formula & case & method & remark & solute binding energy relative to a substitutional site in bulk Ru, negative if bound [eV] \\
\hline
hcp-Ru STGB (101̄2)[12̄10] with Pd solute & substituting for Ru 2.9 Å from the boundary plane, one solute atom per 0.69 nm² & DFT (r2SCAN) & this method missed its lab check & -0.05 \\